Computed values

formula & space group & case & functional & remark & result & lab value \\
\hline
Mg$_{3}$V$_{2}$O$_{8}$ & R$\bar{3}$m & P substituting for O (P$_\text{O}$) (3-fold site), substituted fraction x = 1/32 & DFT-HSE06 & - & theoretical largest gap near E$_{F}$ 1.508 eV; theoretical energy separation between the highest filled and lowest empty states 1.508 eV; cell spin magnetic moment 1 μ_B; max. atomic spin moment m$_{s}$ 0.319 μ_B & undoped Mg3V2O8 (Cmce): optical gap = 3.85 eV (fundamental absorption boundary, optical absorption) \\
wurtz-stannite MgCu$_{2}$SiSe$_{4}$ & - & Rh substituting for Si (Rh$_\text{Si}$), substituted fraction x = 1/4 & DFT-PBEsol & doubtful: the moment doesn't fit the electron count, so bands are partly filled on this k-mesh & theoretical largest gap near E$_{F}$ 0.259 eV; theoretical energy separation between the highest filled and lowest empty states 0.000 eV & - \\
Ba2H3Br & P-3m1 & O substituting for H (12-fold site), 3.7% O & DFT-HSE06 & - & theoretical largest gap near E$_{F}$ 2.877 eV; cell spin magnetic moment 1 μ_B; max. atomic spin moment m$_{s}$ 0.082 μ_B & - \\
Sr2CoTeO6 & P21/c & Mn substituting for Co, 1 in 4 & CAM-B3LYP & - & theoretical largest gap near E$_{F}$ 5.304 eV; theoretical energy separation between the highest filled and lowest empty states 5.304 eV; cell spin magnetic moment 14 μ_B; max. atomic spin moment m$_{s}$ 4.364 μ_B & - \\
β-LiAlH$_{4}$ & - & Zn substituting for Al (Zn$_\text{Al}$), 25% Zn substitution & DFT-HSE06 & - & theoretical largest gap near E$_{F}$ 3.348 eV; theoretical energy separation between the highest filled and lowest empty states 0.000 eV & - \\
BaScAuSe$_{3}$ & Cmcm & Sr substituting for Ba (Sr$_\text{Ba}$), substituted fraction x = 1/6 & AK13 & - & theoretical largest gap near E$_{F}$ 1.571 eV; theoretical energy separation between the highest filled and lowest empty states 1.571 eV & - \\
HfWO$_{5}$ & Pm & - & AM05 & - & theoretical largest gap near E$_{F}$ 1.464 eV; theoretical energy separation between the highest filled and lowest empty states 1.464 eV & - \\
La$_{3}$BiO$_{3}$ & C2/m & Y substituting for La (Y$_\text{La}$) (site 1 of 3), substituted fraction x = 1/18 & DD-RSH-CAM & - & theoretical largest gap near E$_{F}$ 1.089 eV; theoretical energy separation between the highest filled and lowest empty states 1.089 eV & - \\
CuPN$_{2}$ & I$\bar{4}$2d & F substituting for N (F$_\text{N}$), substituted fraction x = 1/16 & r2SCAN0 & - & theoretical largest gap near E$_{F}$ 3.773 eV; theoretical energy separation between the highest filled and lowest empty states 3.773 eV & - \\
In$_{2}$Ga$_{2}$P$_{3}$As & Pm & neutral Ga-on-As antisite defect (Ga$_\text{As}$) (next to 3 Ga and 1 In), 32-site supercell & DFT-HSE06 & - & theoretical largest gap near E$_{F}$ 0.527 eV; theoretical energy separation between the highest filled and lowest empty states 0.000 eV & - \\
RbSbTe$_{2}$ & R$\bar{3}$m & - & TASK & - & theoretical largest gap near E$_{F}$ 1.360 eV; theoretical energy separation between the highest filled and lowest empty states 1.360 eV & - \\
SnSi$_{2}$Ge$_{3}$ & Pm & - & DFT-r2SCAN & - & theoretical largest gap near E$_{F}$ 0.342 eV; theoretical energy separation between the highest filled and lowest empty states 0.342 eV & - \\